Simulation summary

According to r²SCAN, an In atom (bonded to 5 O and 1 H; to 5 O without the defect; 2.03 Å from the defect) at interstitial H (charge -1; as H on metal; nearest metals In at 1.9 Å, In at 2.0 Å, In at 2.8 Å, In at 3.1 Å and In at 3.4 Å) in amorphous oxide with a metal composition of In:Ga:Zn = 2:2:1 (remark: not checked against measurements; a learned potential made the glass; usually not the lowest form at this charge; without the cell's charged background, about 0.2 eV higher per unit of positive charge; with the core hole its sign may differ) has a ΔE_B(In 1s, initial state) with respect to the pristine-film In average of -0.10 eV and an initial-state contribution to the In 1s binding energy shift, referenced to the same atom with no defect present of -0.06 eV. According to r²SCAN, an O atom (bonded to 2 Hf at 2.00 to 2.03 Å and 1 Ru at 2.32 Å; 2.4 Å into the amorphous HfO2 from the electrode's outer plane) in a stack of Ru(0001)/a-HfO₂/Ru(0001) (remark: one small model of the interface; the stack has a lower, rebuilt form) has a ground-state atoms-in-molecules (AIM) charge on O of -1.30 e and an electron gain Δn at the core-hole site (bands within ~1 eV of E_F) of -0.01. According to ωB97M-V//ωB97X-D3(BJ), gas-phase TiCl₄⁺ production via e⁻ + TiCl₄(CO) → TiCl₄⁺ + CO + 2e⁻ (remark: not checked against measurements) has a thermochemical threshold at 0 K of 11.30 eV. According to r²SCAN, an O atom (bonded to 3 In and 1 Ga; 2.48 Å from the defect) at an O vacancy (charge 0; the missing O was bonded to 2 In and 2 Ga; nearest metals Ga at 1.5 Å, Ga at 1.7 Å, In at 2.3 Å, In at 2.4 Å and Ga at 3.4 Å) in amorphous oxide with a metal composition of In:Ga:Zn = 4:1:1 (remark: not checked against measurements; a learned potential made the glass; the structure isn't a minimum in HSE06; with the core hole its sign may differ) has a ΔE_B(O 1s, initial state) with respect to the pristine-film O average of 0.13 eV and an initial-state contribution to the O 1s binding energy shift, referenced to the same atom with no defect present of 0.27 eV. According to r2SCAN+rVV10, the reaction Hf(NMe2)4 → Hf(NMe2)3* + NMe2* (Hf(NMe2)4 = tetrakis(dimethylamido)hafnium) at a full inhibitor layer of benzaldehyde (bound by benzaldehyde → C7H5O* + ½ H2; 2.5 per nm²) on bare Ru(0001) (1.57 nm² cell) (remark: not checked against measurements; the inhibitors move aside, over an unknown barrier) has an adsorbed-product state energy with respect to the isolated reactants of -0.06 eV. According to ωB97M-V//ωB97X-D3(BJ), the gas-phase DEA reaction MgBr₂ + e⁻ → MgBr + Br⁻ (remark: not checked against measurements) has a thermochemical threshold at 0 K of 0.86 eV. According to HSE, wurtzite GaN with Si on 12.5% of the cation sites and compensating vacancies on 4.17% of the cation sites (stress-free, one quasi-random Ga40Si6N48 cell) (remark: the same calculation in r2SCAN+rVV10 missed its lab check) has an ε_∞ perpendicular to c of 4.91 and an ε∞ (E ∥ c) of 5.04. According to r2SCAN+rVV10, a C atom (in CH3Ga; bonded to 3 H and Ga) of reacted GaMe3 (split into CH3Ga (on Rh) and 2 × CH3 (on Rh)) on bare Rh(111) (coverage 1.01 per nm²) (remark: other products may be lower) has a length of the C–H bond of 1.09 Å, a length of the C–Ga bond of 1.95 Å and a height above the topmost non-hydrogen atom of the adsorbate-free surface of 3.9 Å. According to HSE06 at r2SCAN's lattice, a complex of the O vacancy and the H interstitial (V_{O}–Hᵢ) in α-Al₂O₃ (C1-symmetric defect with net charge -1) has a minimum H-Al bond distance at the defect site of 1.530 Å. At the CCSD(T)//ωB97X-D3(BJ) level, the gas-phase atomization of BeF to Be + F (remark: not checked against measurements) shows a ΔE_diss(0 K) of 5.78 eV. According to HSE, monoclinic (P21/c) ZrO2 with N on 3.12% of the anion sites and F on 3.12% of the anion sites (σ = 0, Zr₃₂O₆₀N₂F₂ supercell) has a mean static relative permittivity at constant strain of 19.1, a lowest principal static κ at fixed strain of 16.4, an intermediate principal static dielectric constant (strain-clamped) of 20.1 and a maximum principal value of the clamped static dielectric tensor (constant strain) of 20.9. At the GGA-PBEsol level, Fe in Im3̄m (shear plane (112), shear direction [1̄1̄1], remaining stresses zero) shows a smallest iron–iron separation at maximum stress between atoms that were neighbours at zero strain of 2.38 Å and a max. Fe-Fe interatomic distance at max. stress (zero-strain neighbor list) of 3.11 Å. According to r2SCAN+rVV10, the reaction O-H* + O-SiMe2(NMe2)* → (O)2SiMe2* + HNMe2 (later ligand exchange; following O-H* + SiMe2(NMe2)2 → O-SiMe2(NMe2)* + HNMe2; the grafted Si is bonded to one O of the surface) on OH-covered a-InGaZnO₄ with 6.9 OH nm⁻² (1.16 nm² surface cell) (remark: not checked against measurements; may be largely strain; one patch of a glass that a learned potential made; other bonds change too) has a reaction energy with products at infinite separation of 1.19 eV, a reaction energy, final state = products on the surface before desorption of 0.81 eV and a desorption energy E_des (gaseous product) of 0.38 eV. According to LAK on r2SCAN geometries, an O atom (bonded to 4 Zn; 3.58 Å from the defect) at interstitial H (charge -1; as a hydroxyl; nearest metals Zn at 2.0 Å, Zn at 2.2 Å, Zn at 2.6 Å, In at 2.6 Å and Zn at 2.7 Å) in amorphous In-Zn oxide (In:Zn = 1:3) (remark: such values missed their lab check; a learned potential made the glass; it may ionize in a larger cell; metals trap two of the electrons, and in HSE06 such forms are almost never as stable as charge +1) has a C_Q (e²qQ/h) of ¹⁷O of -1.09 MHz. At the r2SCAN+rVV10 level, CoCp(CO)2 adsorbed on Si0.5Ge0.5(100)-(2×1), with one H on each dimer atom (molecular adsorption, coverage 0.82 nm⁻²) (remark: one random arrangement of the alloy) shows an adsorbate charge state from Bader charge analysis (net charge, electron gain negative) of -0.02 e and an adsorption-induced vacuum level shift of -0.15 eV. According to RPBE on rescaled r2SCAN geometries, cleavage along the (111) plane of AuAl₂ intermetallic in Fm3̄m (fluorite structure, cleaved between atomic layers 1.73 Å apart, both surfaces Al-terminated) (remark: not checked against measurements) has a work of cleavage into two relaxed (1×1) surfaces of 1.90 J/m2, an unrelaxed cleavage energy (total for both faces) of 1.955 J/m2 and a maximum traction under rigid separation (estimated at the r2SCAN peak-traction opening) of 14.4 GPa.